DFT results

DFT-LDA gives a bilayer of GaSe-type Ga2SSe (Se-Ga-Ga-S from the bottom) on PtSe2 midway between AbC AccA and AbC BaaB stacking (stacking listed bottom to top, anions in uppercase, layers strained to a common in-plane lattice constant) (remark: not checked against measurements) an energy relative to AbC AccA stacking of 17.77 meV per unit cell, an interlayer spacing between the facing atomic planes of 3.098 Å and an electrostatic potential step (vacuum above minus below) of -40.0 mV.
DFT-LDA gives a bilayer of GaSe-type GaInS2 (S-Ga-In-S from the bottom) on PtSe2 midway between AbC AccA and AbC BaaB stacking (sites lettered from the bottom, anions in capitals, strained to a common lattice) (remark: not checked against measurements) an energy relative to AbC AccA stacking of 22.05 meV per unit cell, an interlayer spacing between the facing atomic planes of 3.014 Å and an electrostatic potential step (vacuum above minus below) of -264.4 mV.